DFT results

When Ir3RuSr8 (#221) is calculated with OFR2, the ΔEf is 0.1 eV/atom. We ran MACE-MPA-0 (machine-learned potential) on Ir4P4Te3S (#146) (ε_biax = +3% in the (0001) plane, all other strains zero) (remark: without LO-TO splitting) and found that its top zone-centre optical mode is 343 cm^-1. When Ti2S4Br3Cl (#1) is calculated with HSE06+D3(BJ), the average volume per atom is 22 Å³ per atom. We ran DFT-r2SCAN on Bi2O3 (#167) (remark: doubtful) and found that its theoretical density is 9.576 g cm⁻³, its mean distance to the closest neighbouring atom is 2.244 Å, its lattice parameter along the a axis is 6.368 Å, its unit-cell parameter c is 13.80 Å and its average of the 6 shortest interatomic distances from the Bi site is 2.390 Å. In the lab, Bi2O3 (bismite, P21/c) shows a density of 9.37 g/cm³. When WNb3C2N2 (#25) is calculated with DFT-PBEsol, the ΔEf is -0.7 eV/atom. When Ag3CrS4 (#215) is calculated with PET-OMat-S (machine-learned potential), the average volume per atom is 28 Å³ per atom. When Al2Li2SSe3 (#5) is calculated with MACE-MPA-0 (machine-learned potential), the ΔEf is -1.1 eV/atom. We ran PET-OMat-S (machine-learned potential) on Mo2ZnMgN4 (#164) and found that its ΔEf is -0.6 eV/atom. When AgAsF4 (#123) is calculated with DFT-PBEsol, the K0 is 98 GPa. We ran DFT-r2SCAN on Si4GeSn3 (#8) (uniaxial [100] strain of -3%) and found that its distance from Sn to its farthest first-shell neighbor is 2.723 Å and its mean ε_trans is 0.654 %. We ran DFT-HSE06 on Al6BAs7 (#160) and found that its ΔEf is -0.4 eV/atom. When CoFe2 (#139) (at 4 GPa) is calculated with DFT-r2SCAN, the volumetric change is -1.928 %. When Ca2NaRbAsSb (#99) is calculated with GW (G₀W₀@LDA), the computed VBM–CBM gap is 1.4 eV. We ran r2SCAN+rVV10 on ScHfSn (P4/nmm) and found that its ΔEf is -0.6 eV/atom. When SrBa2O3 (#63) is calculated with DFT-HSE06 (remark: doubtful: it includes the strain energy of another functional's geometry), the energy of mixing ΔE_mix (reference states: BaO and SrO, both in space group P63/mmc) is 15.28 meV atom⁻¹. When La2YMoO6 (P1) is calculated with WC (remark: not the ground state), the maximum spin magnetic moment on a single atom is 2.342 μ_B.